Calculated properties

Compound; Space group; Case; Theory; Result
ScGe2SbTe5; P3m1; -1% uniaxial strain along [11-20]; rev-vdW-DF2; cell volume per atom 29.0 Å³ per atom
HgZn4S3Se2; R3m; -; Stillinger-Weber (force field); lowest zone-center optical phonon frequency (negative if imaginary) 38.61 cm-1